Calculated properties

* BaGeTeO6 in P312, #149, tellurium interstitial (Te(i)): r2SCAN with HSE06 band edges ZPL (e⁻ capture at q = +2) 2.58 eV, reorganization energy for electron capture by the q = +2 defect 1.52 eV, avg. phonon energy (e⁻ capture at q = +2) 43 meV, configuration-coordinate crossing-point barrier for electron capture by the +2 charge state 0.18 eV, luminescence band maximum for radiative capture of an electron by the defect with charge +2 1.06 eV, PL band width W(300 K) for electron capture by the +2 state 0.73 eV
* Nb7Ru6B8 in P6/m, #175, (21-30) surface plane, terminated by Nb (out of Nb3B2) over Ru, half a plane of Nb4B4, B, Ru, Ru, Nb2B2 (out of Nb3B2) and Ru: r2SCAN direction-averaged surface stress (tensile positive) 2.2 N/m
* ZrTiAs in I4/mmm, #139, (001) surface plane, terminated by Zr over As: r2SCAN workfunction 2.86 eV
* Cd4Al6MoO16 in I-43m, O vacancy, site 24g at 0.14 0.14 0.57: r2SCAN with HSE06 band edges (remark: further charges may be stable) ZPL position for hole capture by a center of charge +1 2.90 eV, E_rel (h⁺ capture at q = +1) 1.58 eV, average phonon energy for hole capture in charge state +1 46 meV, classical barrier for nonradiative hole capture in charge state +1 0.27 eV, PL band maximum ħω_max for radiative capture of a VBM hole in charge state +1 1.32 eV, photoluminescence linewidth at 300 K for recombination of a valence-band hole with the defect in charge state +1 0.75 eV